Computed values

Calculations on the lithium niobium oxide LiNbO₃ in No. 12 with RPBE (remark: doubtful: it includes the strain energy of another functional's geometry) yield a structural energy difference relative to the R3̄c form of -4.17 meV/atom.
Calculations on the indium oxide In₂O₃ in No. 160 with PBE yield a structural energy difference relative to the R3̄c form of 63.91 meV/atom.